According to r2SCAN+rVV10, a-(HfO2)0.74(SrO)0.26 (remark: a learned potential made the glass) has a mean Born charge of Hf of 4.72 e, a mean Born charge of O of -2.40 e and a mean Born charge of Sr of 2.61 e.